Calculated properties

InGaAl2O6 (R3m), Ge dopant on a Ga site, 1 in 4 | PBEsol+D3 (remark: doubtful: it includes the strain energy of another functional's geometry) | substitution energy: 2.26 eV
ZrB2, (10-11) film, about 13 Å thick, with Ta for the outermost Zr | vdW-DF3-opt1 | D(E) averaged from about 0.2 eV below to about 0.2 eV above E_F: 0.168 states/eV per atom